First-principles data

1. Si(111) with every top Si atom bearing a single H, etch step (*Si)GeCl3 + Cl(g) → *Si• + GeCl4(g) (Cl• breaking the last Ge-Si back bond, from the Ge side), 1.15 nm² cell: rev-vdW-DF2//r²SCAN+rVV10 (remark: not checked against measurements; without the halogen atom's spin-orbit coupling) energy of adsorption before the reaction step (negative if bound) -0.39 eV, reaction energy ΔE = E(separated products) − E(separated reactants) -0.84 eV
2. H/Si$_{0.5}$Ge$_{0.5}$(100)-(2×1) at a coverage of one H on each dimer atom, etch step (*Ge)Si(OH)3 + H2O(g) → *GeH + Si(OH)4(g) (H2O breaking the last Si-Ge back bond; once the site has reacted with 2 H2O), at the Si that starts bonded to O at 1.63, O at 1.64, O at 1.64 and Ge at 2.39 Å, whose 2.39 Å bond breaks, 1.22 nm² cell: HSE06-D3(BJ)//r²SCAN+rVV10 with a ωB97M-V cluster correction (remark: not checked against measurements; one random arrangement of the alloy) energy change on adsorption of the intact reactant (negative if bound) -0.42 eV